MACE-MPA-0 (machine-learned potential) run on ordered InP0.25As0.5Sb0.25 in Pm, monoclinic finished: shear sound speed (polycrystalline) = 1.935 km s⁻¹, Debye temperature derived from elastic moduli = 206.9 K
RPBE run on ordered K0.5Na0.5SbO3 in R3, rhombohedral finished: shear sound speed (polycrystalline) = 2.432 km s⁻¹, Debye temperature derived from elastic moduli = 314.2 K
PBE run on Al3GaSb4 in P-43m finished: shear sound speed (polycrystalline) = 2.576 km s⁻¹, Debye temperature derived from elastic moduli = 274.0 K
LDA run on Cd1 In1 Sc1 Se4 in P222, orthorhombic finished: shear sound speed (polycrystalline) = 1.597 km s⁻¹, Debye temperature derived from elastic moduli = 177.6 K
PBE run on NiPtAs4 in P21/c finished: shear sound speed (polycrystalline) = 2.816 km s⁻¹, Debye temperature derived from elastic moduli = 358.5 K
MACE-MPA-0 (machine-learned potential) run on In3 Pb1 Pd12 in Im-3m, cubic finished: shear sound speed (polycrystalline) = 1.981 km s⁻¹, Debye temperature derived from elastic moduli = 257.5 K
PBE run on Li1 Na2 O6 Rh3 in C2/m, monoclinic finished: shear sound speed (polycrystalline) = 3.198 km s⁻¹, Debye temperature derived from elastic moduli = 481.2 K
PBE run on Mg4S3Te in Amm2 finished: shear sound speed (polycrystalline) = 2.581 km s⁻¹, Debye temperature derived from elastic moduli = 292.7 K
MACE-MPA-0 (machine-learned potential) run on La3 Rh3 Sb1 Sn2 in Amm2, orthorhombic finished: shear sound speed (polycrystalline) = 2.040 km s⁻¹, Debye temperature derived from elastic moduli = 238.4 K
PET-MAD-S 1.6 (machine-learned potential) run on ordered CdSe0.1S0.1Te0.8 in Pm, monoclinic finished: shear sound speed (polycrystalline) = 1.511 km s⁻¹, Debye temperature derived from elastic moduli = 157.0 K
SevenNet-l3i5 (machine-learned potential) run on Hf1 Nb1 O8 Ti1 Zr1 in P2, monoclinic finished: shear sound speed (polycrystalline) = 2.435 km s⁻¹, Debye temperature derived from elastic moduli = 343.9 K
r2SCAN run on Ag1 Cu3 O1 S1 in R3m, rhombohedral finished: shear sound speed (polycrystalline) = 1.293 km s⁻¹, Debye temperature derived from elastic moduli = 171.8 K